Within r2SCAN, RuSi (space group Pm-3m) (in tension along [110], other stresses relaxed) (remark: past the first instability in r2SCAN) is found to have a length of the most stretched Ru–Si bond at 7.5% tensile strain of 2.646 angstrom, a length of the most stretched Ru–Si bond at 10% tensile strain of 2.689 angstrom, a length of the most stretched Ru–Si bond at 12.5% tensile strain of 2.732 angstrom, a length of the most stretched Ru–Si bond at 15% tensile strain of 2.775 angstrom, a length of the most stretched Ru–Si bond at 17.5% tensile strain of 2.818 angstrom and a length of the most stretched Ru–Si bond at 20% tensile strain of 2.862 angstrom.